Task: estimate the harmonic transition-state theory on rev-vdW-DF2 result for the reaction HCHO* → CH2* + O* on Ru(0001) precovered with 1.3 dmbd per nm² (1.59 nm² cell, dmbd: 2,3-dimethylbutadiene) (remark: this method missed its lab check on clean surfaces' barriers).
Answer: 200 °C forward rate constant, log10(k/s⁻¹) 4.2, 300 °C forward rate constant, log10(k/s⁻¹) 5.9, 400 °C forward rate constant, log10(k/s⁻¹) 7.0 and base-10 logarithm of the per-site reverse rate constant in s⁻¹ at 300 °C and unit coverages -4.7

Task: estimate the CCSD(T)//ωB97X-D3(BJ) result for gaseous Co(NH2)(chd) (name: amido(1,3-cyclohexadiene)cobalt) (remark: not checked against measurements; a ground state's spin is unsure; spin-contaminated).
Answer: VIE 7.08 eV, adiabatic ionization potential 6.64 eV, EA (vertical) 0.47 eV and adiabatic electron affinity (AEA) 0.56 eV

Q: What does r2SCAN with a full core hole give for an O atom (of a hydroxyl; neighbours Ga at 1.88 Å (which has 4 O), Ga at 1.96 Å (4 O); H at 0.991 Å; 0.99 Å from the defect) at interstitial H (charge +1; as a hydroxyl; nearest metals Ga at 2.4 Å, Ga at 2.4 Å, In at 2.9 Å, In at 3.1 Å and Ga at 3.1 Å) in amorphous 2:2:1 indium-gallium-zinc oxide (1 eV broadening, energy scale calibrated to ZnO's measured peak) (remark: such values missed their lab check; a learned potential made the glass)?
A: The O K-edge XANES onset energy at σ = 0.25 Mb is 534.18 eV, the O K-edge XAS centroid (528–548 eV) is 539.72 eV, the oxygen K-edge absorption peak energy (1st of 2 peaks) is 537.7 eV and the hν at the 2nd of 2 O K-edge absorption maxima is 539.7 eV.

Q: What does HSE06 at r2SCAN's lattice give for a Li-on-Ga substitution in GaAs (gallium arsenide) (charge -2, Td symmetry, local vibrational mode: the only one, 3-fold degenerate)?
A: The harmonic frequency calculated in the 64-atom host supercell with one k-point is 454 cm-1.

Task: estimate the r2SCAN meta-GGA result for a complex of a F-on-O substitution and an Al-on-Zr substitution in HfZrO₄ (HZO) (Pc, No. 7) (polar orthorhombic phase, Hf and Zr in alternate (001) planes, charge -2, on the O site with 2 Zr at 2.04 to 2.16 Å and 1 Hf at 2.13 Å, atom: F with 1 Al at 1.92 Å, 1 Hf at 2.40 Å and 1 Zr at 2.47 Å, part of the defect).
Answer: net Bader charge on F in the ground state -0.88 e

Task: estimate the r2SCAN meta-GGA result for an O atom (bonded to 3 Ga; 3.01 Å from the defect) at interstitial H (charge +1; as a hydroxyl; nearest metals Ga at 2.5 Å, Ga at 2.7 Å, Ga at 2.7 Å, In at 2.7 Å and Ga at 3.3 Å) in amorphous In-Ga oxide (In:Ga = 1:2) (remark: not checked against measurements; a learned potential made the glass; without the cell's charged background, about 0.2 eV higher per unit of positive charge; with the core hole its sign may differ).
Answer: initial-state O 1s core-level binding energy shift relative to the O average in the defect-free film 0.28 eV and O 1s binding energy shift without final-state effects, relative to the same atom in the absence of the defect 0.10 eV

Q: What does HSE06 on r2SCAN+rVV10 geometries give for Mn-doped layered hexagonal ZnO (25% of cation sites, layers held flat) (stress-free, one quasi-random Zn36Mn12O48 cell) (remark: not checked against measurements; an electronic state is unsure)?
A: The valence-band-edge shift from the wurtzite phase, referenced to the anions is 0.38 eV and the CBO with respect to the wurtzite phase (anion-aligned, positive if higher than in wurtzite) is 0.09 eV.

Task: estimate the RPBE//rev-vdW-DF2 result for the surface reaction SiH₂Cl₂* → SiH₂Cl* + Cl* on silicon-terminated TaSi₂(10-12) precovered with 7.9 CH₃/nm² (1.53 nm² cell) (remark: the layer has a lower arrangement that the search missed; the surface itself rearranges; the layer rearranges into a higher form than its reference, and a lower one may exist; the barrier may be far too high, as the top wasn't joined to the reactant; no saddle, as the path falls straight to the products; further bonds break past the saddle).
Answer: apparent activation energy along the proposed path, relative to the reactant in the gas phase 3.50 eV

Q: What does r2SCAN meta-GGA give for a complex of a missing Ga atom and a Mg-on-Ga substitution in GaN (gallium nitride) (net spin 3 μB at charge -1 and 2 μB at charge -2) (remark: the spin is unsure; the pair isn't bound at some charges; such energies were too low in their lab check)?
A: The vertical transition energy for radiative electron capture, initial charge state -1 is 0.74 eV, the vertical photoionization energy for electron emission from charge state -2 is 1.49 eV, the vertical luminescence energy for valence-band hole capture, initial defect charge -2 is 0.88 eV and the E_abs for hole photoemission to the valence band from q = -1 (vertical) is 1.62 eV.

Task: estimate the DFT (PBEsol) result for La/Nb co-substituted Pca2₁ ZrO₂ (La on 6.25% of cation sites, Nb on 6.25% of cation sites) (clamped to the polar phase's (001) plane at 0% biaxial strain, in its own lowest orientation, one quasi-random Zr28La2Nb2O64 cell) (remark: not checked against measurements).
Answer: total energy relative to the ferroelectric orthorhombic (Pca2_1) film 0.0 meV per formula unit

Task: estimate the HSE06 on r2SCAN+rVV10 geometries result for PtSSe on PtSe₂ with the S plane at the interface (S-Pt-Se upward), AbC AbC stacking (sites lettered from the bottom, anions in capitals, strained to a common lattice) (remark: not checked against measurements).
Answer: calculated band gap 1.04 eV

Q: What does HISS give for an As vacancy near the interface of In₀.₅Ga₀.₅As strained in-plane to the InP(001) lattice (3.7 Å into the In0.5Ga0.5As from interface 1, at a site bonded to 2 Ga + 2 In) (remark: one site in one model; one charge is only metastable; not converged with the cell's size; the same calculation in HSE06 missed its lab check)?
A: The defect transition level (+1/-1) above EV of In₀.₅Ga₀.₅As is 0.97 eV, the defect transition level (0/-1) above EV of In₀.₅Ga₀.₅As is 0.94 eV and the defect transition level (-1/-2) above EV of In₀.₅Ga₀.₅As is 1.44 eV.

Task: estimate the optB88-vdW//rev-vdW-DF2 result for the reaction Al(acac)I* → Al(acac)* + I* on Al/Cu-terminated η2-CuAl(001) (axes b < c < a) (acac: acetylacetonate) (remark: the same calculation in rev-vdW-DF2 missed its lab check).
Answer: barrier height from the adsorbed reactant to the transition state 0.43 eV

Task: estimate the RPBE ΔSCF on r2SCAN+rVV10 geometries result for an O atom (in C6O5W; bonded to C; O-C 1.15 Å; one of 2 alike) of reacted W(CO)6 (split into C6O5W (on Si and Ti) and O (on Si and Ti)) on bare C54-TiSi2(001) (coverage 0.64 per nm²) (remark: its lab check passed, but had no case like this; the thin slab distorts; the surface is metastable, as it has a lower form; other products may be lower; a charge-transfer final state, so the main line may lie higher).
Answer: O 1s binding energy (referenced to the Fermi level, calibrated to one measured line) 532.68 eV

Q: What does r2SCAN+rVV10 give for the etch step *ZrF4 + HCl(g) → *ZrF4-Cl + H (on 1 O), where Cl is shared with Zr (HCl splitting its H-Cl bond) on fluorinated monoclinic ZrO₂(-111) (F: 18.0 nm⁻²) (at a site with one Zr that starts bonded to O at 1.97, O at 1.99, O at 2.24, F at 2.02, F at 2.07, F at 2.16 and F at 2.36 Å, 1.33 nm² cell) (remark: the saddle may be that of another motion; the surface is metastable, as it has a lower form)?
A: The zero-point vibrational energy (ZPVE) correction to the barrier height from the adsorbed state is 0.09 eV and the ZPE correction to the transition-state energy relative to the separated reactants is 0.15 eV.

Q: What does DD-PBE0 on HSE06 geometries give for a complex of a Si-on-Y substitution and a Ca-on-Y substitution in cubic yttrium oxide (Ia-3, No. 206) (charge -1, spin 1/2, on the Y site with 6 O at a mean 2.28 Å and the Y site with 6 O at a mean 2.28 Å, about C1 symmetry, nucleus: Y with 6 O at 2.20 to 2.66 Å, with the most spin) (remark: hardly checked against measurements for such a metal; this charge is never the stable one; the orbital term is left out, and may be large; the isotropic part lacks core polarization)?
A: The A_iso(⁸⁹Y) is -77.8 MHz and the Y-89 axial HFCC b (A∥ = a_iso + 2b) is -4.25 MHz.

Task: estimate the r2SCAN+rVV10//rev-vdW-DF2 result for the surface reaction CH₃CH₂I* → CH₃CHI* + H* over Rh(111) at a Me-amd coverage of 2.5 per nm² (1.57 nm² cell, Me-amd: N,N'-dimethylacetamidinate) (remark: the same calculation in rev-vdW-DF2 missed its lab check on clean surfaces' barriers; the barrier may be too high, as the path starts above the reactants' lowest state; the slab's lower magnetic state isn't used; the clean surface's cell may differ in width; the clean surface's value is doubtful).
Answer: ΔΔE_TS (covered − clean, each vs. gas phase) 1.06 eV

Q: What does RPBE//rev-vdW-DF2 give for WOF₄* → WF₄* + O* on Si-terminated tetragonal WSi₂(112) with 14.5 preadsorbed Si atoms/nm² (1.24 nm² cell) (remark: the search may have missed a lower arrangement of the layer; only an estimate, as no saddle converged)?
A: The ETS relative to the gas-phase reactant is 0.96 eV.

Q: What does r2SCAN+rVV10 give for a 2-atom Ti cluster on bare Ge(100), with buckled dimers (p(2×2)) (lowest form found, including any reaction with the surface) (remark: this method missed its lab check; it reacts with the surface, and a lower structure may well be missing)?
A: The formation energy per atom relative to the bulk metal is -0.06 eV and the Eb = (E_slab + n E_atom − E_cluster/slab)/n is 4.93 eV.

Task: estimate the DD-PBE0 on HSE06 geometries result for Ge on Si's site next to interstitial Cu in α-quartz SiO2 (P3221) (charge +2, spin 1/2, about C1 symmetry, nucleus: Cu with 4 O at 1.88 to 2.24 Å, part of the defect and with the most spin) (remark: transition-metal guests' couplings missed their lab check; the orbital term is left out, and may be large).
Answer: anisotropic part (A∥ − A_iso)/2 of the ⁶³Cu hyperfine interaction 317 MHz

Task: estimate the r2SCAN+rVV10 result for antimony-doped AlN, rocksalt phase, doping level 4.17% of cation sites (stress-free, one quasi-random Al46Sb2N48 cell) (remark: the same calculation in HSE06 missed its lab check).
Answer: calculated band gap (counting any defect levels) 2.52 eV

Q: What does r2SCAN meta-GGA give for F bound to the Nb vacancy in N3 Nb4 (I4/mmm, No. 139) (the lowest of the inequivalent Nb sites) (remark: not checked against measurements; the lowest interstitial has a host atom off its site, which may take a high barrier to reach)?
A: The log₁₀(N_vac/N_host) for a trapped F fraction of 0.5 at T = 100 °C is -28.2, the log₁₀(N_vac/N_host) for a trapped F fraction of 0.5 at T = 400 °C is -15.6 and the log₁₀(N_vac/N_host) for a trapped F fraction of 0.5 at T = 800 °C is -9.8.

Q: What does HISS give for near-interface Cu_Ga in an a-SiO₂/a-InGaZnO₄ stack (2.8 Å into the amorphous InGaZnO4 from interface 1) (remark: one site in one model; the glass itself may hold the carrier; involves a charge at which the stack's own anions bond to each other)?
A: The (+2/+1) charge transition level above the VBM of amorphous InGaZnO₄ is 0.62 eV.

Task: estimate the r2SCAN+rVV10 result for the etch step (*Si)(*SiF)2SiF + Cl(g) → (*Si)(*SiF)SiClF + *SiF• (Cl• breaking the Si-Si chain bond) on F/Si(110) at a coverage of one F on every top-layer Si atom (1.25 nm² cell) (remark: other bonds change too; without the halogen atom's spin-orbit coupling).
Answer: ZPE correction to the reaction energy (separated reactants → product) 0.07 eV